Computed values

compound, space group, functional, lowest zone-centre optical mode frequency [cm^-1], ω_max(Γ) with LO–TO splitting [cm^-1]
Ge2Se3, Cmc2_1, r2SCAN+rVV10, -62, 316